Computed values

r2SCAN+rVV10 gives Co3 Ta2 Te4 Zr1 in P3m1 a net magnetization of 0.00 μB/atom.
r²SCAN gives Li2 Pt1 in Fm-3m a net magnetization of 0.00 μB/atom.
r2SCAN+rVV10 predicts that Li2Mg4NiMnO8 in C2/m has a net magnetization of 0.31 μB/atom.
r²SCAN gives As2 Co1 Hf2 Rh1 in R3m a net magnetization of 0.00 μB/atom.
PBE predicts that RbTaF6 in P312 has a net magnetization of 0.00 μB/atom.
HSE06+D3 gives PdPt2S6 in P-1 a net magnetization of 0.00 μB/atom.
PBE predicts that Al1 Ni2 Si1 in P21 has a net magnetization of 0.00 μB/atom.
r²SCAN gives Hf4GaC3 in P3m1 a net magnetization of 0.00 μB/atom.
r2SCAN+U gives Fe11 Na1 O16 in P2/m (remark: the magnetic order is undecided) a net magnetization of 0.46 μB/atom.
r2SCAN+rVV10 predicts that As1 P1 in Cmc21 has a net magnetization of 0.00 μB/atom.
r²SCAN gives Ag2 In3 Sr1 in P6/mmm a net magnetization of 0.00 μB/atom.
PBE predicts that cubic scandium trifluoride has a net magnetization of 0.00 μB/atom.
r2SCAN+D4 gives F2 H6 N2 P2 in Pc a net magnetization of 0.00 μB/atom.
r²SCAN predicts that Au3 Na4 in P6/mmm has a net magnetization of 0.00 μB/atom.
r²SCAN predicts that Mn2FeCl6 in Pnnm has a net magnetization of 0.00 μB/atom.
r2SCAN+U gives CoF3 (cobalt(III) fluoride) in P21/c a net magnetization of 0.00 μB/atom.
r²SCAN gives Hf1 Sb5 U3 in P63/mcm a net magnetization of 0.90 μB/atom.
PBEsol predicts that Ga2 La1 in P6/mmm has a net magnetization of 0.00 μB/atom.
r2SCAN+U gives Mn1 O6 V5 in C2/m a net magnetization of 0.17 μB/atom.
r²SCAN predicts that MoN in P63/mmc has a net magnetization of 0.00 μB/atom.
r2SCAN+rVV10 gives AuF5 (gold pentafluoride) in C2/c (remark: the magnetic order is undecided) a net magnetization of 0.09 μB/atom.
r²SCAN predicts that Na2MnI4 in I-42m has a net magnetization of 0.71 μB/atom.
r2SCAN+rVV10 predicts that LiHo(CN2)2 in C2/m (remark: 4f moments left out) has a net magnetization of 0.00 μB/atom.
PBE predicts that C15 HfW2 has a net magnetization of 0.00 μB/atom.